{"compound": "clean (100)-oriented TiN surface", "system": "reaction SiMe(NMe2)3 → C7H20N3Si* + H* (by C-H scission, with the H going to the surface's N; SiMe(NMe2)3 = tris(dimethylamino)(methyl)silane), 1.16 nm² cell", "method": "r2SCAN+rVV10", "Bader charge of the reacting Ti atom at the transition state [e]": 1.86, "Bader charge of the reacting N atom at the transition state [e]": -1.74, "Bader charge of the reacting C atom at the transition state [e]": -1.21, "Bader charge of the reacting H atom at the transition state [e]": 0.36}
{"compound": "fluorinated anatase TiO2(001), with 4.7 terminal F per nm²", "system": "etch step HF(g) → F (on 1 Ti) + H (on 1 O) (HF splitting its H-F bond, starting over Ti and O), 1.28 nm² cell", "method": "r2SCAN+rVV10", "Bader charge of the reacting Ti atom at the transition state [e]": 2.37, "Bader charge of the reacting O atom at the transition state [e]": -1.14, "Bader charge of the reacting F atom at the transition state [e]": -0.72, "Bader charge of the reacting H atom at the transition state [e]": 0.71}
{"compound": "clean TiSi2(001) with the C54 structure", "system": "reaction Mo(cht)(CO)3 → C10H7MoO3* + H* (by C-H scission; Mo(cht)(CO)3 = tricarbonyl(cycloheptatriene)molybdenum), 1.57 nm² cell", "method": "r2SCAN+rVV10", "remark": "other bonds change too; the slab has a lower form", "Bader charge of the reacting Ti atom at the transition state [e]": 1.36, "Bader charge of the reacting C atom at the transition state [e]": -0.41, "Bader charge of the reacting H atom at the transition state [e]": -0.20}